DFT results

La2Au17 (space group R-3m)
functional: r2SCAN
average QTAIM atomic volume of La: 21.8 Å^3
average QTAIM atomic volume of Au: 19.6 Å^3